First-principles data

When an O atom (bonded to 2 In and 1 Zn; 2.01 Å from the defect) at an O vacancy holding one H (charge +1; as H on metal; the missing O was bonded to 2 In, 1 Ga and 1 Zn; nearest metals Ga at 1.8 Å, Zn at 2.0 Å, In at 2.5 Å, In at 3.1 Å and In at 3.7 Å) in InGaZnO₄ in a low-density amorphous state at 5.24 g/cm³ is calculated with r²SCAN (remark: not checked against measurements; a learned potential made the glass; without the cell's charged background, about 0.2 eV higher per unit of positive charge; with the core hole its sign may differ), the initial-state contribution to the O 1s binding energy shift from the average over O atoms in the defect-free film is -0.54 eV and the O 1s binding energy shift in the initial-state approximation, relative to the same atom without the defect is 0.10 eV.